Calculated properties

Calculations on orthorhombic Al2Co3B2 in Cmmm with PBEsol+DMFT yield a largest lasting moment of a d shell in the paramagnet of 0.210 μB, a largest instantaneous moment of a d shell of 1.381 μB and a mass enhancement of the quasiparticles of 1.357.

Calculations on trigonal PtHfTiSe6 in P312 with PBEsol+DMFT yield a largest lasting moment of a d shell in the paramagnet of 0.033 μB and a largest instantaneous moment of a d shell of 1.447 μB.

Calculations on cubic NbHfSrBaO6 in F-43m with PBEsol+DMFT yield a largest lasting moment of a d shell in the paramagnet of 0.370 μB, a largest instantaneous moment of a d shell of 1.479 μB and a mass enhancement of the quasiparticles of 1.395.

With PBEsol+DMFT, we obtain for tetragonal Ni8Pd in I4/mmm a largest lasting moment of a d shell in the paramagnet of 0.375 μB, a largest instantaneous moment of a d shell of 1.044 μB and a mass enhancement of the quasiparticles of 2.416.

Calculations on BaMn2Sb2O in P4/mmm with PBEsol+DMFT yield a largest lasting moment of a d shell in the paramagnet of 3.586 μB and a largest instantaneous moment of a d shell of 3.763 μB.

Calculations on rhombohedral TiSiC2 in R3m (uniaxial strain ∥ [0001]: -1%) with PBEsol+DMFT yield a largest lasting moment of a d shell in the paramagnet of 0.000 μB and a largest instantaneous moment of a d shell of 1.463 μB.

With PBEsol+DMFT, we obtain for orthorhombic CoTeI in Pmmn (under 3 GPa) a largest lasting moment of a d shell in the paramagnet of 0.195 μB, a largest instantaneous moment of a d shell of 1.336 μB and a mass enhancement of the quasiparticles of 1.473.

Calculations on monoclinic Al3CuTi2 in P2/m with PBEsol+DMFT yield a largest lasting moment of a d shell in the paramagnet of 0.162 μB, a largest instantaneous moment of a d shell of 1.663 μB and a mass enhancement of the quasiparticles of 1.175.